First-principles data

AM05 gives cadmium gallate (CdGa2O4) [I-4] a lowest Γ-point phonon frequency excluding acoustic modes (imaginary reported as negative) of 102.2 cm^-1.
MACE-MPA-0 (machine-learned potential) predicts that SnZrNbO6 [P3m1] has a lowest Γ-point phonon frequency excluding acoustic modes (imaginary reported as negative) of 74.32 cm^-1.
LDA predicts that Al2NP [P-6m2] has a lowest Γ-point phonon frequency excluding acoustic modes (imaginary reported as negative) of -315.4 cm^-1.
PBEsol predicts that NiHfSi [F-43m] (-3% (001) biaxial strain) has a lowest Γ-point phonon frequency excluding acoustic modes (imaginary reported as negative) of 249.0 cm^-1.
PBE gives PNbS4 [I-4] a lowest Γ-point phonon frequency excluding acoustic modes (imaginary reported as negative) of 95.69 cm^-1.
PET-OMat-S (machine-learned potential) gives cobalt sulfate (CoSO4) [Cmcm] (at 4.5 gigapascals) a lowest Γ-point phonon frequency excluding acoustic modes (imaginary reported as negative) of 142.3 cm^-1.
PBEsol predicts that barium triselenide (BaSe3) [P-421m] (-1.5% strain applied along the [100] axis) has a lowest Γ-point phonon frequency excluding acoustic modes (imaginary reported as negative) of 59.35 cm^-1.
SevenNet-l3i5 (machine-learned potential) predicts that Co6GeSi5 [Pmm2] has a lowest Γ-point phonon frequency excluding acoustic modes (imaginary reported as negative) of 67.11 cm^-1.